## the reaction Hf(MeCp)* → Hf(cyclo[C(CH2)CHCHCHCH])* + H* on Si-terminated HfSi(210) (axes b < c < a)
RPBE//rev-vdW-DF2 results
remark: the barrier may be too low, as DFT didn't follow the whole path
activation barrier from the adsorbed reactant: 0.97 eV

## the reaction Mo(C6H6)* → Mo(cyclo[CCHCHCHCHCH])* + H* on Mo(321)
r2SCAN+rVV10//rev-vdW-DF2 results
remark: the same calculation in rev-vdW-DF2 missed its lab check; an adsorbate's ring lies on the surface, and has nearly left its metal; the barrier may be too low, as DFT didn't follow the whole path
activation barrier from the adsorbed reactant: 0.82 eV

## AlH(CH3)2Cl* → AlH(CH3)Cl* + CH3* on Al-terminated Ni2Al3(10-11)
optB88-vdW//rev-vdW-DF2 results
remark: the same calculation in rev-vdW-DF2 missed its lab check
activation barrier from the adsorbed reactant: 0.38 eV

## reaction Ru(C6H6)(chd)* → Ru(C6H6)* + chd* on Al-terminated RuAl(100) precovered with 16.1 H per nm², 1.61 nm² cell, chd: 1,3-cyclohexadiene
RPBE//rev-vdW-DF2 results
remark: only an estimate, as no saddle converged
activation barrier from the adsorbed reactant: 3.63 eV
energy of the transition state relative to the gas-phase reactant: 3.56 eV

## splitting of chemisorbed CH3Br into adsorbed CH3 and a bromine adatom on Si-terminated Mo5Si3(110)
optB88-vdW//rev-vdW-DF2 results
remark: the same calculation in rev-vdW-DF2 missed its lab check
activation barrier from the adsorbed reactant: 0.32 eV
energy of the transition state relative to the gas-phase reactant: -0.30 eV

## the reaction CH3OH* → CH2OH* + H* on Ir(111) precovered with 2.5 Me-amd per nm², 1.61 nm² cell, Me-amd: N,N'-dimethylacetamidinate
RPBE//rev-vdW-DF2 results
activation barrier from the adsorbed reactant: 1.34 eV
reverse activation barrier from the separately adsorbed products: 0.84 eV
energy of the transition state relative to the gas-phase reactant: 1.15 eV

## Ta(NH2)I5* dissociation to Ta(NH)I5* + H* over ε-TaN(10-11) with N termination
RPBE//rev-vdW-DF2 results
remark: only an estimate, as no saddle converged
activation barrier from the adsorbed reactant: 0.41 eV

## reaction SiH3Cl* → SiH2Cl* + H* on Si-terminated MnP-type RhSi(011) (axes b < a < c) precovered with 4.4 CH2CHCH2 per nm², in-plane cell area 1.58 nm²
optB88-vdW//rev-vdW-DF2 results
remark: the same calculation in rev-vdW-DF2 missed its lab check on clean surfaces' barriers; an adsorbed state may be short-lived; the layer rearranges into a higher form than its reference, and a lower one may exist; DFT didn't follow the whole path
activation barrier from the adsorbed reactant: 0.89 eV

## the reaction HCHO* → CH2* + O* on Rh(111) precovered with 11.9 F per nm², 1.01 nm² cell
optB88-vdW//rev-vdW-DF2 results
remark: the same calculation in rev-vdW-DF2 missed its lab check on clean surfaces' barriers; the barrier may be too high, as the path starts above the reactants' lowest state; the layer rearranges into a higher form than its reference, and a lower one may exist
activation barrier from the adsorbed reactant: 3.19 eV
reverse activation barrier from the separately adsorbed products: 1.99 eV
energy of the transition state relative to the gas-phase reactant: 1.91 eV
energy of the transition state less that on the clean surface, both relative to the gas: 1.94 eV

## the reaction SiH3CH3* → SiH2CH3* + H* on Si-terminated tetragonal MoSi2(112) precovered with 12.1 O per nm², 1.24 nm² cell
optB88-vdW//rev-vdW-DF2 results
remark: the same calculation in rev-vdW-DF2 missed its lab check on clean surfaces' barriers; the surface itself rearranges; the layer has a lower arrangement that the search missed; may include a further rebuilding of the surface
activation barrier from the adsorbed reactant: 1.40 eV
reverse activation barrier from the separately adsorbed products: 1.27 eV

## splitting of surface-bound AlCl3 into adsorbed AlCl2 and one chlorine adatom on the aluminum-terminated (110) face of Al3Ta precovered with 15.1 fluorine atoms per square nanometer, in-plane cell area 1.4 nm²
rev-vdW-DF2 results
remark: this method missed its lab check on clean surfaces' barriers; the surface itself rearranges; the layer rearranges into a lower form than its reference; it may split as it lands; counts from the reactant's rearranged layer; the search may have missed a lower arrangement of the layer; may include a further rebuilding of the surface
activation barrier from the adsorbed reactant: 0.19 eV

## reaction Al(C2H5)2(acac)* → Al(C2H5)(acac)* + C2H5* on Al/Cu-terminated η2-CuAl(001) (axes b < c < a), acac: acetylacetonate
RPBE//rev-vdW-DF2 results
remark: the saddle has no imaginary mode on a rigid slab
activation barrier from the adsorbed reactant: 0.76 eV
energy of the transition state relative to the gas-phase reactant: 0.47 eV